DFT results

aqueous cleavage of the Si-O bond of Si(OH)2F-OSiH3 (a cluster model of SiO2) by water (helped by acetic acid), 3 additional explicit water molecules, 1 M etchant, associative mechanism | ωB97M-V/SMD//B3LYP-D4 (remark: this method missed its lab check) | Gibbs energy barrier at 25 °C (largest rise from the reactants or any minimum reached first): 52.9 kJ/mol | log10 of the Eyring rate per bond in s⁻¹ (25 °C, 1 mol/L of etchant): 3.5 | log10 of the second-order Eyring rate constant per bond in L mol⁻¹ s⁻¹ (25 °C, dilute limit): 3.5
H3PO4-mediated Si–N bond scission in the SiBN model cluster Si(NH2)3-NHBH2 in water, 3 additional explicit water molecules, 1 M etchant, associative mechanism | LC-ωPBE-D3(BJ)/SMD//B3LYP-D4 (remark: this method missed its lab check; probably overstates the barrier, as another protonated group would leave first; ωB97M-V's Si-N barriers are far below those from measured etch rates) | Gibbs energy barrier at 25 °C (largest rise from the reactants or any minimum reached first): 98.2 kJ/mol | log10 of the Eyring rate per bond in s⁻¹ (25 °C, 1 mol/L of etchant): -4.4